Simulation summary

rhombohedral LaAlO3 (R-3c), Mg on Al's site next to Sr on La's site by PBE0 (remark: the host may rearrange around Mg_Al–Sr_La(+1); a level of Mg_Al–Sr_La may be missing) => pairing energy for (Mg(Al)–Sr(La))^• from Mg(Al)^• + Sr(La)^× (positive if bound) 0.46 eV
monoclinic ZrO2 (P2_1/c), Ca incorporated on the Zr sublattice complexed with N incorporated on the O sublattice (Ca(Zr)–N(O)) by PBE0 (remark: the host may rearrange around Ca_Zr(0); the host may rearrange around N_O(+3)) => pairing energy for (Ca(Zr)–N(O))^••• from Ca(Zr)^× + N(O)^••• (positive if bound) 2.61 eV
hexagonal GeO2, F incorporated on the O sublattice complexed with P incorporated on the Ge sublattice (F(O)–P(Ge)) by DFT-HSE06 => pairing energy for (F(O)–P(Ge))^•• from F(O)^• + P(Ge)^• (positive if bound) -0.55 eV
α-Al2O3 (R-3c), Cl incorporated on the O sublattice complexed with La incorporated on the Al sublattice (Cl(O)–La(Al)) by DFT-HSE06 => pairing energy for (Cl(O)–La(Al))^•• from Cl(O)^• + La(Al)^• (positive if bound) 0.48 eV, pairing energy for (Cl(O)–La(Al))^• from Cl(O)^• + La(Al)^× (positive if bound) 0.68 eV
low quartz (SiO2), Al incorporated on the Si sublattice complexed with C incorporated on the O sublattice (Al(Si)–C(O)) by DFT-HSE06 (remark: Al_Si–C_O(+3) may not be converged) => pairing energy for (Al(Si)–C(O))^••• from Al(Si)^• + C(O)^•• (positive if bound) 5.57 eV
diamond-cubic Ge (Fd-3m), Al substitutional complexed with an In substitutional (Al(Ge)–In(Ge)) by DFT-HSE06 => pairing energy for (Al(Ge)–In(Ge))^× from Al(Ge)′ + In(Ge)′ + 2 h⁺ (positive if bound) -0.19 eV, pairing energy for (Al(Ge)–In(Ge))′ from Al(Ge)′ + In(Ge)′ + h⁺ (positive if bound) -0.30 eV, pairing energy for (Al(Ge)–In(Ge))′′ from Al(Ge)′ + In(Ge)′ (positive if bound) -0.71 eV
cubic diamond (C), P substitutional complexed with a P substitutional (P(C)–P(C)) by DFT-HSE06 => pairing energy for (P(C)–P(C))^• from P(C)^× + P(C)^• (positive if bound) -1.00 eV
zircon-type ZrSiO4, F incorporated on the O sublattice complexed with F incorporated on the O sublattice (F(O)–F(O)) by DFT-r2SCAN => pairing energy for (F(O)–F(O))^•• from F(O)^• + F(O)^• (positive if bound) -0.25 eV
2H-MoS2, Nb incorporated on the Mo sublattice complexed with P incorporated on the S sublattice (Nb(Mo)–P(S)) by DFT-HSE06 => pairing energy for p-type limit, E_F = E_v (positive if bound) -0.10 eV, pairing energy for neutral defects (positive if bound) -0.10 eV
monoclinic HfO2, W incorporated on the Hf sublattice complexed with a native O interstitial (W(Hf)–O(i)) by DFT-HSE06 => pairing energy for Fermi level at the host's own trapped hole's level (positive if bound) -0.86 eV
diamond cubic Si (Fd-3m), In substitutional complexed with a Sn substitutional (In(Si)–Sn(Si)) by DFT-HSE06 => pairing energy for p-type limit, E_F = E_v (positive if bound) 0.11 eV, pairing energy for E_F = E_v + E_g/2 (positive if bound) -0.12 eV, pairing energy for n-type limit, E_F = E_c (positive if bound) -0.12 eV, pairing energy for neutral defects (positive if bound) 0.11 eV